According to DD-RSH-CAM, a Li-for-Al substitution in Y$_{3}$Al$_{5}$O$_{12}$ garnet (24d site, 4-fold O coordination, mean distance 1.77 Å) has a distance from the Li atom to its nearest neighbour, O (charge +3) of 1.77 Å, a displacement of the Li atom from the lattice site (charge +3) of 1.48 Å, a distance from the Li atom to its nearest neighbour, O (charge +2) of 1.74 Å, a displacement of the Li atom from the lattice site (charge +2) of 1.23 Å, a distance from the Li atom to its nearest neighbour, O (charge +1) of 1.75 Å and a displacement of the Li atom from the lattice site (charge +1) of 0.75 Å.
At the DFT-r2SCAN level, a Li-for-Bi substitution in ferroelectric SBT shows a distance from the Li atom to its nearest neighbour, O (charge +3) of 1.93 Å, a displacement of the Li atom from the lattice site (charge +3) of 1.41 Å, a distance from the Li atom to its nearest neighbour, O (charge +2) of 1.92 Å, a displacement of the Li atom from the lattice site (charge +2) of 1.50 Å, a distance from the Li atom to its nearest neighbour, O (charge -2) of 2.00 Å and a displacement of the Li atom from the lattice site (charge -2) of 0.76 Å.